First-principles data

Crystal  System  Theory  Remark  ⁷¹Ga quadrupole coupling C_Q (eQV_zz/h) [MHz]
low-density amorphous structure of InGaZnO4 at 4.75 grams per cubic centimetre  Ga atom (bonded to 4 O; 3.59 Å from the defect) at an O vacancy holding two H (charge +2; as one H on metal and a hydroxyl; the missing O was bonded to 2 In, 1 Ga and 1 Zn; nearest metals Ga at 1.9 Å, In at 2.2 Å, In at 2.6 Å, Zn at 2.6 Å and Zn at 3.5 Å)  LAK on r²SCAN geometries  such values missed their lab check; a learned potential made the glass; the sign means little, as η is near 1  -19.6